First-principles data

formula; symmetry; case; measured; functional; result
NbLiO2; P6_3/mmc, hexagonal; W_Nb, 1 out of 8; -; r²SCAN; "a-axis lattice constant 2.887 angstrom; c 10.50 angstrom; mean distance between the dopant and its 6 nearest neighbours 2.114 angstrom; per-atom volume change ΔV/V0 -0.523 %"
BiSnSe; P3m1, trigonal; In_Bi (next to 3 Bi and 3 Se), 1 out of 8; -; r2SCAN+rVV10; "a-axis lattice constant 4.301 angstrom; c 11.04 angstrom; mean distance between the dopant and its 6 nearest neighbours 3.032 angstrom; per-atom volume change ΔV/V0 -2.309 %"
TiGa2Al3; P-4m2; -; -; r²SCAN; "a-axis lattice constant 3.914 angstrom; c 6.496 angstrom; calculated density 4.475 g/cm³; average nearest-neighbor distance 2.602 angstrom; average distance between Ti and its 12 nearest neighbours 2.779 angstrom"
In3AsSSe2; Pmn2_1, orthorhombic; Si_As, 1 out of 4; -; r²SCAN; "a-axis lattice constant 4.072 angstrom; unit cell dimension b 16.64 angstrom; c 6.034 angstrom; mean distance between the dopant and its 4 nearest neighbours 2.557 angstrom; per-atom volume change ΔV/V0 -0.311 %"
PbGa2Br6; R3, rhombohedral; Sn_Ga (site 1 of 2), 1 out of 8; -; r2SCAN+D3(BJ); "a-axis lattice constant 6.971 angstrom; c 21.79 angstrom; mean distance between the dopant and its 4 nearest neighbours 2.699 angstrom; per-atom volume change ΔV/V0 1.458 %"
ZrTe2; P6_3mc, hexagonal; Y_Zr, Y doping level: 25%; -; r2SCAN+D3(BJ); "a-axis lattice constant 4.024 angstrom; c 13.72 angstrom; mean distance between the dopant and its 6 nearest neighbours 3.029 angstrom; per-atom volume change ΔV/V0 1.804 %"
TiMoS4; P-6m2; Hf substituting for Ti, 1 in 4; -; rev-vdW-DF2; "a-axis lattice constant 3.265 angstrom; c 12.15 angstrom; mean distance between the dopant and its 6 nearest neighbours 2.495 angstrom; per-atom volume change ΔV/V0 1.867 %"
Al5NiCo2; I4mm, tetragonal; -; -; r²SCAN; "a-axis lattice constant 4.002 angstrom; c 12.36 angstrom; calculated density 5.228 g/cm³; average nearest-neighbor distance 2.478 angstrom; minimum interatomic distance 2.440 angstrom"
Ga2AlN3; P31m; -; -; r²SCAN; "a-axis lattice constant 5.466 angstrom; c 5.124 angstrom"
Ga2Al4P3As3; P3m1; Zn substituting for Ga (site 1 of 2), 1 in 8; -; r²SCAN; "a-axis lattice constant 3.922 angstrom; c 19.46 angstrom; mean distance between the dopant and its 4 nearest neighbours 2.400 angstrom; per-atom volume change ΔV/V0 -0.108 %"
rocksalt SnSe; -; Co_Sn, Co doping level: 3.7%; -; GGA-PBEsol; "a-axis lattice constant 5.901 angstrom; mean distance between the dopant and its 6 nearest neighbours 2.634 angstrom; per-atom volume change ΔV/V0 -2.226 %"
Cu4Ni4Ca3; I-42m, tetragonal; Ag_Cu, 1 out of 12; -; r²SCAN; "a-axis lattice constant 7.232 angstrom; c 7.227 angstrom; mean distance between the dopant and its 4 nearest neighbours 2.552 angstrom; per-atom volume change ΔV/V0 1.309 %"
Pt2SnHfSe8; P-1, triclinic; Ga_Sn, 1 out of 4; -; r2SCAN+rVV10; "a-axis lattice constant 3.742 angstrom; unit cell dimension b 6.542 angstrom; c 11.91 angstrom; mean distance between the dopant and its 6 nearest neighbours 2.623 angstrom; per-atom volume change ΔV/V0 -1.494 %"
GeSi10C; P3m1, trigonal; -; -; r²SCAN; "a-axis lattice constant 3.753 angstrom; c 18.44 angstrom"
ordered In0.4Ga0.6N; I-4m2, tetragonal; -; -; r²SCAN; "a-axis lattice constant 3.306 angstrom; c 23.68 angstrom"
TiS3; P2_1/m, monoclinic; Au_Ti, 1 out of 8; -; r2SCAN+rVV10; "a-axis lattice constant 5.048 angstrom; unit cell dimension b 3.449 angstrom; c 8.895 angstrom; mean distance between the dopant and its 8 nearest neighbours 2.731 angstrom; per-atom volume change ΔV/V0 3.313 %"
BiTeO4; P1, triclinic; Sb_Bi (site 3 of 3), 1 out of 8; -; r²SCAN; "a-axis lattice constant 5.626 angstrom; unit cell dimension b 7.019 angstrom; c 9.932 angstrom; mean distance between the dopant and its 5 nearest neighbours 2.199 angstrom; per-atom volume change ΔV/V0 -0.283 %"
Al4RuSc5; P4/mmm, tetragonal; -; -; r²SCAN; "a-axis lattice constant 3.332 angstrom; c 16.78 angstrom; calculated density 3.866 g/cm³; average nearest-neighbor distance 2.880 angstrom; minimum interatomic distance 2.791 angstrom"
NiPt2Y3; P4/mmm, tetragonal; Cu_Ni, Cu doping level: 25%; -; r²SCAN; a-axis lattice constant 3.460 angstrom
LuSbI6; C2; Se substituting for I (site 3 of 3), 1 in 24; -; r2SCAN+D3(BJ); "a-axis lattice constant 7.436 angstrom; unit cell dimension b 12.84 angstrom; c 7.392 angstrom; mean distance between the dopant and its 2 nearest neighbours 2.732 angstrom; per-atom volume change ΔV/V0 -0.855 %"
Zn6W; Fm-3m, cubic; Cr_W, 1 out of 4; -; r²SCAN; "a-axis lattice constant 7.591 angstrom; mean distance between the dopant and its 12 nearest neighbours 2.687 angstrom; per-atom volume change ΔV/V0 -0.957 %"
Heusler AlCo2Zr; -; -; a = 6.078 Å (Heusler); GGA-PBEsol; a-axis lattice constant 5.995 angstrom
NbHf2Sb; P4/mmm, tetragonal; Zr_Nb, 1 out of 8; -; r²SCAN; "a-axis lattice constant 3.646 angstrom; c 6.258 angstrom; mean distance between the dopant and its 10 nearest neighbours 3.062 angstrom; per-atom volume change ΔV/V0 0.782 %"
orthorhombic CuSrO2; -; Fe_Cu, 1 out of 8; -; r²SCAN; "a-axis lattice constant 3.597 angstrom; unit cell dimension b 16.15 angstrom; c 3.946 angstrom; mean distance between the dopant and its 4 nearest neighbours 1.853 angstrom; per-atom volume change ΔV/V0 0.574 %"